The 99Ru Mössbauer spectrum of monoclinic NiRuS₄ [P2₁/c, no. 14] was studied in DFT-r2SCAN, where its Ru isomer shift relative to Ru metal equals -0.47 mm/s.
Within DFT-r2SCAN, the 99Ru Mössbauer spectrum of tetragonal TaNiRuZn [I4̄m2, no. 119] is found to have a Ru isomer shift relative to Ru metal of -0.11 mm/s, a Ru Mössbauer quadrupole coupling constant e²qQ of 0.12 mm/s, a main component Vzz of the EFG tensor at Ru of 1.57 ×10²¹ V/m² and an electric field gradient asymmetry η at the ruthenium nucleus of 0.00.
The 99Ru Mössbauer spectrum of monoclinic Tl₃RuBr₂F₆ [C2/m, no. 12] was studied in DFT-r2SCAN, where its Ru isomer shift relative to Ru metal equals 0.00 mm/s, its Ru Mössbauer quadrupole coupling constant e²qQ equals -0.21 mm/s, its main component Vzz of the EFG tensor at Ru equals -2.65 ×10²¹ V/m² and its electric field gradient asymmetry η at the ruthenium nucleus equals 0.34.
The 99Ru Mössbauer spectrum of cubic ScRu₂Si [Fm3̄m, no. 225] was studied in DFT-r2SCAN, where its Ru isomer shift relative to Ru metal equals -0.46 mm/s and its Ru Mössbauer quadrupole coupling constant e²qQ equals 0.00 mm/s.
The 99Ru Mössbauer spectrum of rhombohedral Lu₆RuO₁₂ [R3̄, no. 148] was studied in DFT-r2SCAN, where its Ru isomer shift relative to Ru metal equals 0.18 mm/s, its Ru Mössbauer quadrupole coupling constant e²qQ equals 0.12 mm/s, its main component Vzz of the EFG tensor at Ru equals 1.56 ×10²¹ V/m² and its electric field gradient asymmetry η at the ruthenium nucleus equals 0.00.
Within DFT-r2SCAN, the 99Ru Mössbauer spectrum of monoclinic La₄RuCu [C2/c, no. 15] is found to have a Ru isomer shift relative to Ru metal of 0.21 mm/s, a Ru Mössbauer quadrupole coupling constant e²qQ of -1.80 mm/s, a main component Vzz of the EFG tensor at Ru of -23.2 ×10²¹ V/m² and an electric field gradient asymmetry η at the ruthenium nucleus of 0.30.
The 99Ru Mössbauer spectrum of orthorhombic CaRuAl₄ [Pmma, no. 51] was studied in DFT-r2SCAN, where its Ru isomer shift relative to Ru metal equals -0.18 mm/s and its Ru Mössbauer quadrupole coupling constant e²qQ equals 0.03 mm/s.
Within DFT-r2SCAN, the 99Ru Mössbauer spectrum of tetragonal Ti₃Mn₂Ru [P4/mmm, no. 123] is found to have a Ru isomer shift relative to Ru metal of 0.07 mm/s, a Ru Mössbauer quadrupole coupling constant e²qQ of 0.04 mm/s, a main component Vzz of the EFG tensor at Ru of 0.49 ×10²¹ V/m² and an electric field gradient asymmetry η at the ruthenium nucleus of 0.00.